Calculated properties

Calculations on wurtzite ZnS (space group P63mc) with HSE06@PBE yield a theoretical energy gap of 3.20 eV. Experiment gives it a band gap of 3.91 eV (2H, 2 K, gap at Gamma). Calculations on B₂NP (space group Cm) with PBE yield a theoretical energy gap of 0.89 eV. With PBE+D3(BJ), we obtain for calcium cadmium bromide (CaCdBr₄) (space group P2/m) a theoretical energy gap of 3.02 eV. Calculations on Hf4C3N (space group Cmmm) (+3% uniaxial strain along [100]) with PBE yield a theoretical energy gap of 0.00 eV.